PBEsol ΔSCF on r²SCAN+rVV10 geometries predicts that a Co atom (bonded to 6 C, and to 3 Ir of the surface) of intact adsorbed CoCp2 on clean Ir(111) (coverage 0.98 per nm²) (remark: its lab check passed, but had no case like this; partly dissociated, with a bond stretched by over 18%; may be in another magnetic state; its calibration, in a metal, may not carry over; less sure for a transition metal in a compound) has a Co 2p3/2 core-level binding energy relative to EF (calibrated against one experimental peak) of 778.30 eV.

PBEsol ΔSCF on r²SCAN+rVV10 geometries gives a surface Co atom (bonded to 7 Si, and to Al of the adsorbate; 0.5 Å below the adsorbate-free surface's top heavy atom) beside reacted AlMeCl2 (split into AlCl2 (on Co) and CH3 (on Si)) on clean Si-Co-Si trilayer-terminated CoSi2(111) (coverage 0.91 per nm²) (remark: its lab check passed, but had no case like this; its calibration, in a metal, may not carry over; other products may be lower) a Co 2p3/2 core-level binding energy relative to EF (calibrated against one experimental peak) of 778.53 eV.

PBEsol ΔSCF on r²SCAN+rVV10 geometries gives a surface Co atom (bonded to 9 Co, and to Mo of the adsorbate; level with the adsorbate-free surface's top heavy atom; one of 2 alike) beside the adsorbed product of the step MoCl3* → MoCl2* + Cl* (earlier: MoCl5 dissociates at its bond to Cl, then the fragment gives Cl to the face) on clean Co(0001) (coverage 1.19 per nm²) (remark: its lab check passed, but had no case like this; its calibration, in a metal, may not carry over; the product may have lower forms; about the mean of a spin-split line) a Co 2p3/2 core-level binding energy relative to EF (calibrated against one experimental peak) of 778.67 eV.

r²SCAN ΔSCF on r²SCAN+rVV10 geometries predicts that a Co atom (bonded to 4 C and Co, and to 2 Al of the surface) of intact adsorbed dicobalt hexacarbonyl tert-butylacetylene on bare RuAl(110) (coverage 1.00 per nm²) (remark: its lab check passed, but had no case like this; partly dissociated, with a bond stretched by over 18%; its calibration, in a metal, may not carry over; at best metastable, as a reacted form is lower; less sure for a transition metal in a compound) has a Co 2p3/2 core-level binding energy relative to EF (calibrated against one experimental peak) of 778.84 eV.

PBEsol ΔSCF on r²SCAN+rVV10 geometries gives a Co atom (in C5H5Co; bonded to 5 C, and to 3 Rh of the surface) of the adsorbed product of the step Co(C5H5)(CO)* → Co(C5H5)* + CO* (earlier: CoCp(CO)2 dissociates at its bond to CO) on clean Rh(111) (coverage 1.01 per nm²) (remark: its lab check passed, but had no case like this; may be in another magnetic state; its calibration, in a metal, may not carry over; the product may have lower forms; less sure for a transition metal in a compound) a Co 2p3/2 core-level binding energy relative to EF (calibrated against one experimental peak) of 778.36 eV.

r²SCAN ΔSCF on r²SCAN+rVV10 geometries gives a Co atom (in C12H10Co2O6; bonded to 6 C and Co) of reacted dicobalt hexacarbonyl tert-butylacetylene (rearranged) on bare (-111) surface of monoclinic HfO2 (coverage 0.76 per nm²) (remark: its lab check passed, but had no case like this; its calibration, in a metal, may not carry over; other products may be lower; less sure, as electrons probably drifted into a level that the hole pulls down; less sure for a transition metal in a compound) a binding energy Eb of the cobalt 2p3/2 level with respect to the vacuum level of the surface without adsorbates (calibrated to one measured line) of 786.68 eV.